First-principles data

When BeHg2ZnS4 (space group P3m1, trigonal) is calculated with MS-PBEl, the hole effective mass mh* harmonically averaged over directions is 0.345 m₀.

We ran DFT-PBEsol on AlNbO4 (space group P21212, orthorhombic) and found that its hole effective mass mh* harmonically averaged over directions is 1.513 m₀, its Voigt–Reuss–Hill shear modulus is 103.5 GPa, its polycrystalline Young's modulus (Hill) is 266.8 GPa, its Voigt-Reuss-Hill Poisson ratio ν_VRH is 0.289 and its polycrystalline P-wave velocity is 8.345 km/s.

When BiSb3Te4I4 (space group P3m1, trigonal) is calculated with r2SCAN+D3(BJ), the hole effective mass mh* harmonically averaged over directions is 0.750 m₀, the highest Γ-point phonon frequency of the simulation cell is 175.2 cm^-1 and the ΔH_mix relative to BiTeI (P3m1) and SbTeI (P3m1) is -0.348 meV per atom.

When Rb2TeBr3Cl3 (space group Cm, monoclinic) is calculated with DFT-r2SCAN, the hole effective mass mh* harmonically averaged over directions is 1.503 m₀, the highest Γ-point phonon frequency of the simulation cell is 260.5 cm^-1 and the ΔH_mix relative to Rb2TeBr6 (I4/m) and Rb2TeCl6 (I4/m) is 4.897 meV per atom.